DFT results

## a-SiO2/largely crystalline HfO2 with a dipole layer of mixed oxide, 75% Sc plus 25% Al
r2SCAN results
remark: a learned potential made the glass
threshold shift: -0.063 V
added thickness: 2.084 Å
energy per cation from its crystalline oxide: 0.279 eV

## a-SiO2/largely crystalline HfO2 with a dipole layer of mixed oxide, 50% In plus 50% Ti
r2SCAN results
remark: a learned potential made the glass
threshold shift: -0.048 V
added thickness: 2.431 Å
energy per cation from its crystalline oxide: 0.275 eV